{"formula": "Cr4GeS8", "sg": "F-43m, no. 216", "case": "lattice parameters set to V4GeS8 values", "xc": "r²SCAN", "remark": "doubtful", "electronic density of states near the Fermi level (within about 0.4 eV) [states/eV per atom]": 0.163, "spin polarization near EF [%]": 54.41}
{"formula": "Fe2GaAs", "sg": "P21", "case": "-2% biaxial strain in the (001) plane", "xc": "LDA", "volume [A^3/atom]": 11.6}
{"formula": "AlGa3B4N4P4", "sg": "P-6m2, no. 187", "case": "under biaxial strain of +3% in the (0001) plane, other dimensions fixed", "xc": "PBE+D3(BJ)", "energy relative to the unstrained structure [meV per atom]": 43.48, "average in-plane stress (tensile positive) [GPa]": 14.79}
{"formula": "MoTi2Al", "sg": "Fm-3m, no. 225", "xc": "EAM (force field)", "longitudinal sound speed in the polycrystalline material [km s⁻¹]": 5.665, "speed of sound (shear waves, polycrystal) [km s⁻¹]": 2.665, "Debye temperature from elastic wave velocities [K]": 343.9}
{"formula": "CoPdSbAs", "sg": "Pmm2, no. 25", "xc": "SevenNet-l3i5 (machine-learned potential)", "remark": "without LO-TO splitting", "highest phonon wavenumber at q = 0 (without LO–TO splitting) [cm^-1]": 255}
{"formula": "Mg2HfZrO6", "sg": "Fm-3m, no. 225", "xc": "SCAN", "remark": "doubtful", "orientationally averaged effective hole mass (harmonic average) [m_e]": 1.556}
{"formula": "CdZnSeTe", "sg": "P3m1, no. 156", "case": "uniaxial strain ∥ [11-20]: +1.6%, transverse dimensions constant", "xc": "HSE06@PBE", "computed electronic band gap [eV]": 1.49}
{"formula": "Cs2SiF6 (cesium fluorosilicate)", "sg": "Fm-3m, no. 225", "xc": "GGA-PBEsol", "ΔEf [eV per atom]": -3.21, "expt.": "formation enthalpy -2801 kJ/mol (298 K)"}